## marcasite FeTe2 in Pnnm, (001) surface, 7.7 Å film
PBEsol results
average distance from each atom to its closest neighbor: 2.428 angstrom
film thickness t from the outermost nuclear positions: 5.735 angstrom
closest atom–atom distance: 2.403 angstrom

## (0001) Fe3Ni2 surface in R-3m, 4.1-Å-thick slab
PBE results
average distance from each atom to its closest neighbor: 2.351 angstrom
film thickness t from the outermost nuclear positions: 2.756 angstrom
closest atom–atom distance: 2.310 angstrom

## (11-20) ZnSiN2 surface in P3m1, 6.1-Å-thick slab
r2SCAN results
average distance from each atom to its closest neighbor: 1.747 angstrom
film thickness t from the outermost nuclear positions: 5.118 angstrom
closest atom–atom distance: 1.628 angstrom

## CrMnTe2 in P4/mmm, (110) surface, 8.6 Å film
PBE results
average distance from each atom to its closest neighbor: 2.811 angstrom
film thickness t from the outermost nuclear positions: 6.036 angstrom
closest atom–atom distance: 2.756 angstrom

## RbGdS2 in R-3m, (11-20) surface, 4.1 Å film
PBEsol results
average distance from each atom to its closest neighbor: 2.769 angstrom
film thickness t from the outermost nuclear positions: 2.503 angstrom
closest atom–atom distance: 2.588 angstrom

## PbSnGeTe4 in R3m, ultrathin sheet, layer count 1
rev-vdW-DF2 results
average distance from each atom to its closest neighbor: 2.967 angstrom
z_max − z_min of the atomic positions: 11.33 angstrom
lattice parameter along the a axis: 4.233 angstrom

## (0001) hcp Cu surface, 8.2-Å-thick slab
PBEsol results
average distance from each atom to its closest neighbor: 2.519 angstrom
film thickness t from the outermost nuclear positions: 6.160 angstrom
closest atom–atom distance: 2.519 angstrom

## (100) rutile-type OsO2 surface, 4.5-Å-thick slab
PBEsol results
average distance from each atom to its closest neighbor: 1.918 angstrom
film thickness t from the outermost nuclear positions: 4.142 angstrom
closest atom–atom distance: 1.913 angstrom

## MnFe2Ni9 in P-3m1, (0001) surface, 12.1 Å film
PBEsol results
average distance from each atom to its closest neighbor: 2.444 angstrom
film thickness t from the outermost nuclear positions: 10.05 angstrom
closest atom–atom distance: 2.425 angstrom

## (001) face-centered cubic Co surface, 15.8-Å-thick slab
PBE results
average distance from each atom to its closest neighbor: 2.466 angstrom
film thickness t from the outermost nuclear positions: 13.98 angstrom
closest atom–atom distance: 2.440 angstrom

## (0001) A-type La2O3 surface, 6.2-Å-thick slab
PBE results
average distance from each atom to its closest neighbor: 2.436 angstrom
film thickness t from the outermost nuclear positions: 4.297 angstrom
closest atom–atom distance: 2.360 angstrom

## (11-20) In2GaAs3 surface in P3m1, 6.3-Å-thick slab
PBEsol results
average distance from each atom to its closest neighbor: 2.535 angstrom
film thickness t from the outermost nuclear positions: 4.849 angstrom
closest atom–atom distance: 2.422 angstrom

## EuSrO2 in P4/mmm, (110) surface, 7.7 Å film
PBE results
average distance from each atom to its closest neighbor: 2.501 angstrom
film thickness t from the outermost nuclear positions: 5.261 angstrom
closest atom–atom distance: 2.407 angstrom

## (001) B20 MnSi surface, 6.8-Å-thick slab
PBE results
average distance from each atom to its closest neighbor: 2.357 angstrom
film thickness t from the outermost nuclear positions: 5.338 angstrom
closest atom–atom distance: 2.339 angstrom

## (110) zinc-blende InSb surface in F-43m, 11.7-Å-thick slab
PBE results
average distance from each atom to its closest neighbor: 2.858 angstrom
film thickness t from the outermost nuclear positions: 9.936 angstrom
closest atom–atom distance: 2.839 angstrom

## (010) K2BiSbTe4 surface in C2/m, 4.5-Å-thick slab
PBEsol results
average distance from each atom to its closest neighbor: 2.972 angstrom
film thickness t from the outermost nuclear positions: 2.534 angstrom
closest atom–atom distance: 2.774 angstrom

## SnGeTe2 in Cm, (010) surface, 6.4 Å film
r2SCAN results
average distance from each atom to its closest neighbor: 2.750 angstrom
film thickness t from the outermost nuclear positions: 4.201 angstrom
closest atom–atom distance: 2.528 angstrom

## (100) NbNiAl2 surface in I-4m2, 7.5-Å-thick slab
PBEsol results
average distance from each atom to its closest neighbor: 2.508 angstrom
film thickness t from the outermost nuclear positions: 6.089 angstrom
closest atom–atom distance: 2.416 angstrom

## LiCoO2 in P4/mmm, (110) surface, 8.3 Å film
PBE results
average distance from each atom to its closest neighbor: 1.891 angstrom
film thickness t from the outermost nuclear positions: 6.618 angstrom
closest atom–atom distance: 1.888 angstrom

## (111) L12 Pt3Zn surface in Pm-3m, 6.7-Å-thick slab
PBEsol results
average distance from each atom to its closest neighbor: 2.707 angstrom
film thickness t from the outermost nuclear positions: 4.590 angstrom
closest atom–atom distance: 2.696 angstrom

## Ir2NiSi6 in Immm, (100) surface, 7.8 Å film
LDA results
average distance from each atom to its closest neighbor: 2.341 angstrom
film thickness t from the outermost nuclear positions: 5.809 angstrom
closest atom–atom distance: 2.299 angstrom

## ScYN2 in P4/mmm, (110) surface, 11.7 Å film
PBEsol results
average distance from each atom to its closest neighbor: 2.258 angstrom
film thickness t from the outermost nuclear positions: 9.454 angstrom
closest atom–atom distance: 2.140 angstrom

## (11-20) KCaCO3F surface in P-6m2, 10.3-Å-thick slab
PBE results
average distance from each atom to its closest neighbor: 1.784 angstrom
film thickness t from the outermost nuclear positions: 9.730 angstrom
closest atom–atom distance: 1.268 angstrom

## (11-20) SrCd2PSb surface in P3m1, 9.0-Å-thick slab
PBEsol results
average distance from each atom to its closest neighbor: 2.743 angstrom
film thickness t from the outermost nuclear positions: 7.644 angstrom
closest atom–atom distance: 2.593 angstrom

## Ge2N2O in Cmc21, (110) surface, 19.7 Å film
r2SCAN results
average distance from each atom to its closest neighbor: 1.780 angstrom
film thickness t from the outermost nuclear positions: 18.09 angstrom
closest atom–atom distance: 1.722 angstrom

## CaGa2As2 in R-3m, (11-20) surface, 6.1 Å film
PBE results
average distance from each atom to its closest neighbor: 2.534 angstrom
film thickness t from the outermost nuclear positions: 4.276 angstrom
closest atom–atom distance: 2.374 angstrom

## bcc Fe in Im-3m, (001) surface, 5.7 Å film
PBE results
average distance from each atom to its closest neighbor: 2.436 angstrom
film thickness t from the outermost nuclear positions: 4.280 angstrom
closest atom–atom distance: 2.436 angstrom

## (110) RuIr surface in P4/mmm, 5.7-Å-thick slab
PBE results
average distance from each atom to its closest neighbor: 2.649 angstrom
film thickness t from the outermost nuclear positions: 3.686 angstrom
closest atom–atom distance: 2.643 angstrom

## (100) WTiO4 surface in Cmmm, 6.7-Å-thick slab
PBE results
average distance from each atom to its closest neighbor: 1.894 angstrom
film thickness t from the outermost nuclear positions: 6.414 angstrom
closest atom–atom distance: 1.803 angstrom

## VF4 in P2_1/c, ultrathin sheet, N = 2 layers
r²SCAN+D3(BJ) results
average distance from each atom to its closest neighbor: 1.811 angstrom
z_max − z_min of the atomic positions: 7.910 angstrom
mean interlayer spacing ⟨d⟩: 4.682 angstrom

## (010) orthorhombic Mo2C surface, 9.0-Å-thick slab
PBEsol results
average distance from each atom to its closest neighbor: 2.067 angstrom
film thickness t from the outermost nuclear positions: 7.601 angstrom
closest atom–atom distance: 2.021 angstrom

## NbMoS4 in C2/m, ultrathin sheet, layer count 1
PBE+D3(BJ) results
average distance from each atom to its closest neighbor: 2.421 angstrom
z_max − z_min of the atomic positions: 3.134 angstrom
lattice parameter along the a axis: 3.245 angstrom
b: 5.627 angstrom